Simulation summary

* BaP₃ (C2/m): r²SCAN first-neighbor distance r(P–P) 2.18 Å, Ba–P nearest-neighbor distance 3.21 Å